{"compound": "Sb substituting for Si at the coincidence interface of Si-terminated NiSi2(111) with O-terminated α-quartz SiO2(0001)", "system": "one solute atom per 0.88 nm², matched at 7:4 surface cells, rotated by 19.1°, SiO2 strained by 2.4% and 2.4%", "method": "RPBE", "remark": "not checked against measurements; an idealized interface, with no sites tried inside the SiO2; the partner has distorted", "ΔE_seg for the lowest-energy segregation site, bulk NiSi2 substitutional reference (negative = attractive) [eV]": -1.96}
{"compound": "substitutional Sb at a Si site of the coincidence interface joining Si-terminated NiSi2(111) to Ti-terminated TiN(111)", "system": "areal solute density 1/0.88 nm⁻², commensurate 7:12 surface cells, θ = 10.9°, ε(TiN) = -2.8%, -2.8%", "method": "RPBE", "remark": "not checked against measurements; an idealized interface, with no sites tried inside the TiN", "ΔE_seg for the lowest-energy segregation site, bulk NiSi2 substitutional reference (negative = attractive) [eV]": -0.80}